otherwise H-covered Si(001)-2×1, reaction Si2H6(g) → SiH3* + SiH3* (dissociative adsorption; SiH3 goes to the Si atom and SiH3 to the C atom) at the two atoms of one dimer (bare Si and bare C), 2.36 nm² cell by ωB97M-V//r2SCAN+rVV10 (remark: r2SCAN+rVV10 missed its lab check on barriers) → activation energy from the adsorbed state 0.58 eV, ΔE_TS with reactants at infinite separation as reference -0.05 eV, reverse activation energy 2.82 eV, E_a,overall (largest energy increase from any state to a later one) 0.58 eV
Si(100)-(2×1), with one F on each dimer atom, etch step (*Si)2(*SiF)SiF + HF(g) → (*Si)2SiF2 + *SiHF (HF breaking the Si-Si dimer bond; biaxially strained by -2%), 1.14 nm² cell by RPBE//r2SCAN+rVV10 (remark: r2SCAN+rVV10 missed its lab check on barriers) → activation energy from the adsorbed state 1.49 eV, saddle-point energy relative to the separated-reactant asymptote 1.53 eV, reverse activation energy 2.30 eV, overall activation barrier ΔE‡ (largest uphill difference between any state and a subsequent one) 1.53 eV
a-SiO₂ with a surface OH coverage of 4.1 per nm², reaction CHO2* + H2 → HCOOH + H* at a full inhibitor layer of HCOOH (bound by HCOOH + OH* → CHO2* + H2O; 4.1 per nm²), 1.45 nm² cell by ωB97M-V//r2SCAN+rVV10 (remark: r2SCAN+rVV10 missed its lab check on layers' densities and losses; one patch of a glass that a learned potential made; the slab has a lower form) → activation barrier from the adsorbed state 1.28 eV, ΔE‡ relative to the separated reactants 1.19 eV, energy of the adsorbed products relative to the separated reactants 0.42 eV, overall energy change of reaction from isolated reactants to isolated products 0.93 eV, byproduct desorption energy, E_des 0.51 eV
H-covered Si₀.₅Ge₀.₅(001) 2×1 surface, epitaxially strained by −2.0% to match Si, reaction SiH4(g) + H* → SiH3* + H2(g) (exchange with a surface group; the molecule's Si atom gives one of its own H atoms to the leaving group, and takes the surface's) at a surface Si atom, 2.36 nm² cell by r2SCAN+rVV10 (remark: not checked against measurements; one random arrangement of the alloy) → activation energy from the adsorbed state 2.38 eV, ΔE_TS with reactants at infinite separation as reference 2.18 eV, reverse activation barrier measured from the adsorbed final state 2.39 eV, overall barrier height, largest energy difference between any state and a later, higher one, counting desorption 2.38 eV
hydroxylated (1̄11) surface of monoclinic HfO₂, bearing 2.3 terminal and 2.3 bridging OH groups per square nanometre, reaction (O)2Hf(NEtMe)2* + H2O → (O)2Hf(NEtMe)(OH)* + HNEtMe (co-reactant's ligand exchange; following O-H* + Hf(NEtMe)4 → O-Hf(NEtMe)3* + HNEtMe and then O-H* + O-Hf(NEtMe)3* → (O)2Hf(NEtMe)2* + HNEtMe; the grafted Hf is bonded to three O of the surface), 1.31 nm² cell by rev-vdW-DF2//r2SCAN+rVV10 (remark: r2SCAN+rVV10 missed its lab check on barriers) → activation energy from the adsorbed state 0.70 eV, ΔE_TS with reactants at infinite separation as reference -0.49 eV, reverse activation barrier measured from the adsorbed final state 0.68 eV, overall barrier height, largest energy difference between any state and a later, higher one, counting desorption 1.18 eV
bare α-Al2O3(0001), reaction AlMe3 → AlMe2* + Me* (dissociative adsorption), 1.37 nm² cell by r2SCAN+rVV10 (remark: this method missed its lab check on barriers; no saddle was found; the barrier from the intact adsorbed state is unknown; the path is probably at a poor site) → activation barrier (from the start of the path) 0.00 eV
adsorbate-free GaN(101̄0), etch step CH2F2(g) → CH2F (on 1 N) + F (on 1 Ga) (CH2F2 breaking its C-F bond), 0.99 nm² cell by RPBE//r2SCAN+rVV10 (remark: not checked against measurements) → activation energy from the adsorbed state 1.23 eV, saddle-point energy relative to the separated-reactant asymptote 1.27 eV, reverse activation energy 3.06 eV, overall activation barrier ΔE‡ (largest uphill difference between any state and a subsequent one) 1.27 eV
otherwise hydrogen-covered germanium (110) surface, reaction SiH3* → SiH* + H2(g) (elimination from an adsorbed fragment; the group's H leaves with one of its own H atoms) at two bonded surface atoms (Ge-SiH3 and Ge-H), 1.36 nm² cell by HSE06-D3(BJ)//r2SCAN+rVV10 (remark: not checked against measurements; the saddle covers only part of the step) → activation energy barrier (E_a) 2.18 eV, reverse activation barrier measured from the adsorbed final state 0.29 eV
bare Mo(110), reaction HfCl4 → HfCl3* + Cl*, 1.12 nm² cell by r2SCAN+rVV10 (remark: this method missed its lab check on barriers; an unconfirmed saddle) → activation barrier from the adsorbed state 0.05 eV, ΔE‡ relative to the separated reactants -3.18 eV
a-Si₃N₄ with an areal density of 4.3 per nm² for NH₂ and 4.3 per nm² for NH, reaction N-[C4H8O]* + Mo(NtBu)2(NMe2)2 → N-Mo(NtBu)2(NMe2)* + [C4H8O]NMe2* (Mo(NtBu)2(NMe2)2 = bis(tert-butylimido)bis(dimethylamido)molybdenum) at a full inhibitor layer of butanal (bound by butanal → C4H8O*; 0.9 per nm²), 1.16 nm² cell by HSE06-D3(BJ)//r2SCAN+rVV10 (remark: not checked against measurements; crowded by its periodic images; from a constrained structure, not a true saddle; its edge-sharing tetrahedra may be unusually reactive; one patch of a glass that a learned potential made; the slab has a lower form) → activation barrier from the adsorbed state 5.60 eV
TiN(111) with θ(O) = 1 at the next N sites and θ(H) = 1/3 on top of the O, reaction O-H* + Mo(MeCp)(CO)2(NO) → O-Mo(CO)2(NO)* + MeCpH (Mo(MeCp)(CO)2(NO) = dicarbonyl(methylcyclopentadienyl)(nitrosyl)molybdenum), 0.93 nm² cell by optB88-vdW//r2SCAN+rVV10 (remark: r2SCAN+rVV10 missed its lab check on barriers; the path was followed in a higher electronic state) → activation barrier from the adsorbed state 1.37 eV, ΔE‡ relative to the separated reactants 0.35 eV
clean Cu(111), reaction SiMe2(nOct)(NMe2) → SiMe2(nOct)* + NMe2* (SiMe2(nOct)(NMe2) = (dimethylamino)dimethyl(octyl)silane), 1.48 nm² cell by RPBE//r2SCAN+rVV10 (remark: r2SCAN+rVV10 missed its lab check on barriers; crowded by its periodic images) → activation barrier from the adsorbed state 2.22 eV, ΔE‡ relative to the separated reactants 3.52 eV